First-principles data

With LDA, we obtain for Mg2NiCu3 in R-3m (on the lattice of Mg2IrCu3) a calculated bandgap of 0.00 eV.
With HISS+SOC, we obtain for Lu2 O2 Te1 in P-3m1 (in the Lu2O2Se lattice) a calculated bandgap of 1.28 eV.
Calculations on HfRu2As2 in I4/mmm (on the lattice of HfRu2P2) with HSE06 yield a calculated bandgap of 0.00 eV.
With r²SCAN, we obtain for Al3 In1 N8 Sc4 in R3m a calculated bandgap of 0.77 eV.